Calculated properties

Crystal & Case & Functional & Remark & Result \\
\hline
monoclinic (P21/c) HfO2 with Y on 6.25% of the cation sites and compensating vacancies on 1.56% of the O sites & clamped to the polar phase's (001) plane at +2% biaxial strain, in its own lowest orientation, one quasi-random Hf30Y2O63 cell & DFT-LDA & not checked against measurements & ⟨ε^S⟩, static relative permittivity 17.2; static permittivity normal to the film at fixed strain, with its long axis in the film's plane and its twofold axis in the film's plane 19.5; mean optical dielectric constant 4.89; lowest principal clamped static permittivity ε^S 14.5; intermediate principal static dielectric constant at constant strain 17.4; greatest principal value of the static relative permittivity tensor at zero strain change 19.5 \\
perovskite GdScO3 & (001) film at +3% biaxial strain, space group Cc, pseudocubic axes a ≤ b & r2SCAN+rVV10 & this method missed its lab check; r2SCAN+rVV10 missed a lab check of how strain shifts anatase's soft mode & soft phonon frequency for polarization along a 282 cm-1; frequency of the soft mode polarized along b 282 cm-1; soft TO mode frequency for E ∥ c 187 cm-1; a-axis soft-mode contribution normalized to the a-axis ionic dielectric constant 0.23; relative contribution of the soft mode to the lattice dielectric constant along b 0.24; soft-mode share of the c-axis lattice permittivity 0.17 \\
rearranged form of hydroxylated hexagonal La2O3(0001), with OH, after replacing 2.5 OH per nm² by F & removal of one surface atom as LaF3(g), 1.20 nm² cell & rev-vdW-DF2//r2SCAN+rVV10 & not checked against measurements; an upper bound & lowest removal energy found among the sites, with any ligands supplied by the surface 5.65 eV \\
CH3OH on Si-terminated hexagonal MoSi2(10-11) & - & detailed balance with unit sticking on optB88-vdW//rev-vdW-DF2 & the same calculation in rev-vdW-DF2 missed its lab check on binding energies & log10 of the desorption rate constant in s⁻¹ at 200 °C 10.4; log10 of the desorption rate constant in s⁻¹ at 300 °C 11.4; log10 of the desorption rate constant in s⁻¹ at 400 °C 12.0 \\